Simulation summary

| Crystal | Space group | System | Theory | Result |
|---|---|---|---|---|
| Ba2MgH6 | P-3m1 | - | HSE06 | calculated smallest direct band-gap energy Eg,dir 3.61 eV; calculated band-gap energy (incl. SOC) 3.61 eV |
| BiCuCl2F2 | C2/c | (001) surface | r2SCAN | γ_surf 0.01 J m⁻² |
| Ba3Rh2O9 | R-3c | - | HSE06 | calculated smallest direct band-gap energy Eg,dir 2.17 eV |
| Ni10Co5O16 | R-3m | - | r²SCAN+U | calculated electronic band gap 2.33 eV |
| TiSi2P2SeS | Pnma | - | r2SCAN | atomic volume 21.4 Å³ per atom |
| K3Ir4P4 | I4/mmm | (001) surface | r²SCAN+rVV10 | E_vac − EF 2.65 eV |
| ThZnSbN | P4/nmm | - | HSE06 | calculated electronic band gap 0.42 eV |
| Ba3Cu4Si2 | Cmmm | - | r2SCAN | K0 46 GPa |
| BaIr4Sb12 | Im-3 | - | r2SCAN | density 9.34 g cm⁻³; energy above the convex hull of competing phases 53 meV/atom; energy of cohesion 4.03 eV per atom; density of states at the Fermi energy 0.67 per eV per atom |
| KZr2Se4 | Cmcm | - | r²SCAN+rVV10 | density 4.34 g cm⁻³; energy of cohesion 4.94 eV per atom; density of states at the Fermi energy 0.186 per eV per atom |
| Mn4FeGa3 | P4/mmm | - | r2SCAN | K0 99 GPa |
| LiCaV3MoO12 | C2/m | - | r²SCAN+rVV10 | atomic volume 12.0 Å³ per atom |